Calculated properties

Within DFT-r2SCAN, Ag at the (20-21)[1-210] symmetric tilt grain boundary of hcp Ru (replacing the most tightly squeezed ruthenium atom, one solute atom for every 0.72 nm²) (remark: this method missed its lab check) is found to have a segregation energy from a substitutional site in bulk Ru (negative if bound) of -0.22 eV.